Calculated properties

ωB97M-V/SMD//B3LYP-D4 with no outer waters predicts that aqueous C3H12N2²⁺ (singlet, protonated at amine N ×2; ligand, in any protonation state: 1,3-diaminopropane) has an intrinsic atomic orbital (IAO) charge of the most negative donor atom of -0.45 e and a most positive IAO partial charge among the hydrogen atoms of 0.394 e.